DFT results

We ran HSE06 on Au₂AgAl (space group P4/mmm) and found that its density of states within about 0.4 eV of the Fermi level is 0.247 states/eV per atom. We ran r2SCAN+rVV10 on a neutral missing Al atom (Va_Al) in V₃Mn₂Al₂ (space group R3̄m) (28-atom supercell) (remark: doubtful) and found that its density of states within about 0.4 eV of the Fermi level is 0.617 states/eV per atom and its largest spin moment on one atom is 3.087 μB. We ran PBEsol on Ti₃TaNb₂Ru₆ (space group P3̄m1) and found that its density of states within about 0.4 eV of the Fermi level is 1.095 states/eV per atom, its shear modulus (Hill average) is 73.89 GPa, its Young's modulus (Hill average) is 201.6 GPa, its elastic constant C11 is 355.4 GPa, its elastic constant C12 is 199.2 GPa and its elastic constant C13 is 187.7 GPa. When HfTi₃Mo₄C₈ (space group P1̄) is calculated with PBEsol, the density of states within about 0.4 eV of the Fermi level is 0.329 states/eV per atom. When a neutral missing Sc atom (V_Sc) in ScTeS (space group Cmcm) (36-atom supercell) is calculated with optPBE-vdW, the density of states within about 0.4 eV of the Fermi level is 0.257 states/eV per atom. We ran GFN1-xTB (tight binding) on Ti₂WMoSe₈ (space group Imm2) (remark: doubtful: it relaxed to a cell whose proportions differ from the given one's by over 8%) and found that its density of states within about 0.4 eV of the Fermi level is 0.629 states/eV per atom. When a Bi dopant on a Si site (Bi_Si) (next to 2 Co, 2 Ni and 1 Si) in Hf₂CoNi₃Si₄ (space group P4̄m2) (with 25% bismuth) is calculated with rVV10, the density of states within about 0.4 eV of the Fermi level is 0.729 states/eV per atom, the net spin moment of the cell is 0.001 μB and the largest spin moment on one atom is 0.001 μB. We ran BEEF-vdW on Ta₃NbNi₁₆Al₄ (space group P4̄3m) and found that its density of states within about 0.4 eV of the Fermi level is 0.846 states/eV per atom.